Simulation summary

Compound; Case; Method; Remark; Result
Ru growth on the Ru(10-11) surface by thermal ALD with Ru(EtCp)2 as precursor and O3 followed by H2 as co-reactants; doses: 10 Pa for 2 s then 100 Pa for 10 s then 100 Pa for 10 s, with 5 s purges; a mean-field microkinetic model on RPBE//rev-vdW-DF2 (worse than guessing on published processes); "this model missed its lab check; the model has no sink for the precursor's carbon, so any that stays limits growth; saturation is unsure, as dense layers rebuild the surface; etching; that may be false, as this functional puts deposition too far uphill"; net Ru atom uptake per ALD cycle at 300 °C -0.22 atoms/nm²
thermal ALD of RuSi using RuH2(PF3)4 followed by SiH4 on Ru/Si-terminated CsCl-type RuSi(110); doses: 10 Pa for 2 s then 100 Pa for 10 s, with 5 s purges; a mean-field microkinetic model on rev-vdW-DF2 (worse than guessing on published processes); "this model missed its lab check; growth from the precursor alone may be false; unlimited, CVD-like growth from an endless supply of gas, off the film's composition, with solid SiP favoured; the precursor alone deposits more if its residues can form a compound; not yet steady"; "net Ru atom uptake per ALD cycle at 300 °C 0.43 atoms/nm²; net Si atom uptake per ALD cycle at 300 °C 0.64 atoms/nm²"